First-principles data

| Formula | Space group | Case | Method | Remark | Result |
|---|---|---|---|---|---|
| AlBN$_{2}$ | P3m1 | neutral missing N atom (next to 1 Al and 3 B), 36-atom cell, from the pure elements | PBEsol | - | E$_{f}$ 4.89 eV |
| Ga$_{2}$InP$_{3}$ | Cmc2$_{1}$ | (110) surface, 7.8 Å film | PBE | - | calculated band gap 1.76 eV |
| GeSSe | P3m1 | neutral missing S atom (site 2 of 2), 24-atom cell, from the pure elements | LAK | doubtful: it includes the strain energy of another functional's geometry | E$_{f}$ 0.89 eV |
| Na4IrO4 | I4/m | (001) surface, 7.0 Å film | SevenNet-l3i5 (machine-learned potential) | - | surface energy σ 0.43 J/m2 |
| WMoS$_{4}$ | C2/m | atomically thin sheet, 1 layer | LDA | doubtful: it includes the strain energy of another functional's geometry | enthalpy of formation -1.01 eV atom⁻¹ |
| HgCdTe$_{2}$ | P3m1 | (11$\bar{2}$0) surface, 6.9 Å film | PBE | - | ionization potential (IP) 5.21 eV |
| In$_{4}$Au | C2/m | (100) surface, 9.2 Å film | PBEsol | - | calculated band gap 0.00 eV |
| L10 PdNi | P4/mmm | (110) surface, 5.6 Å film | PBEsol | - | net spin moment 0.60 Bohr magnetons per atom |
| Ag$_{2}$Au | Cm | neutral missing Au atom (site 2 of 4), 36-atom cell | r2SCAN+D3(BJ) | doubtful | DOS within ~0.4 eV of E$_{F}$ 0.239 states/eV per atom |
| ZnMg$_{2}$Si$_{3}$N$_{6}$ | P31m | - | PBEsol | - | calculated band gap 1.22 eV |
| YAlO3 | R32 | - | SevenNet-l3i5 (machine-learned potential) | - | C$_{44}$ 67.39 GPa; ν (Hill average) 0.310 |
| YTaGa6 | I4mm | - | PET-MAD-S 1.6 (machine-learned potential) | doubtful: it relaxed to a cell whose proportions differ from the given one's by over 8%; without LO-TO splitting | ω$_{max}$(Γ) 215 cm^-1 |